First-principles data

At the r²SCAN+rVV10 + harmonic transition-state theory on rescaled rev-vdW-DF2 geometries and vibrations level, outward hopping of atomic H at the Ru(0001) facet (the most weakly bound atom of an adsorbed layer of 10.5 H atoms/nm² (6 per cell), with the others left on the surface, from its most stable site 2.15 to 4.3 Å deep to that up to 2.15 Å deep, no tunneling) (remark: not checked against measurements) shows a log10 of the rate constant in s⁻¹ (200 °C) of 5.2, a log10 of the rate constant in s⁻¹ (300 °C) of 6.5 and a log10 of the rate constant in s⁻¹ (400 °C) of 7.5.
At the rev-vdW-DF2 + harmonic transition-state theory level, inward diffusion of H at the Ni/Si-terminated NiSi(111) surface (axes b < a < c, 1.3 H atoms/nm², from its most stable site up to 2.15 Å deep to that 2.15 to 4.3 Å deep, no tunneling) (remark: not checked against measurements) shows a log10 of the rate constant in s⁻¹ (200 °C) of 8.8, a log10 of the rate constant in s⁻¹ (300 °C) of 9.6 and a log10 of the rate constant in s⁻¹ (400 °C) of 10.1.
According to BEEF-vdW + harmonic transition-state theory on rescaled rev-vdW-DF2 geometries and vibrations, inward hopping of H at the Cu (111) facet (2.0 H atoms per nm², from the lowest-energy adsorption site to the lowest-energy subsurface site at depth ≤ 2.15 Å, without tunneling) has a log10 of the rate constant in s⁻¹ (200 °C) of 5.3, a log10 of the rate constant in s⁻¹ (300 °C) of 6.7 and a log10 of the rate constant in s⁻¹ (400 °C) of 7.7.
At the r²SCAN+rVV10 + harmonic transition-state theory on rescaled rev-vdW-DF2 geometries and vibrations level, near-surface diffusion of N away from the bulk in Al/Sc-terminated Al$_{3}$Sc(111) (nitrogen overlayer of 4.6 atoms/nm² (4 per cell), most loosely bound atom migrating from its most stable interstitial site in the top 2.15 Å to its most stable adsorption site, others left adsorbed) (remark: not checked against measurements) shows a log10 of the rate constant in s⁻¹ (200 °C) of 3.9, a log10 of the rate constant in s⁻¹ (300 °C) of 5.5 and a log10 of the rate constant in s⁻¹ (400 °C) of 6.6.
According to RPBE + harmonic transition-state theory on rescaled rev-vdW-DF2 geometries and vibrations, inward diffusion of H at the Ir(111) surface (the most weakly bound atom of an adsorbed layer of 10.3 H atoms/nm² (6 per cell), with the others left on the surface, from its most stable site on the surface to that up to 2.15 Å deep, no tunneling) (remark: not checked against measurements; a lower route may have been missed; the saddle leads to a state with another adatom moved) has a log10 of the rate constant in s⁻¹ (200 °C) of -1.7, a log10 of the rate constant in s⁻¹ (300 °C) of 0.9 and a log10 of the rate constant in s⁻¹ (400 °C) of 2.6.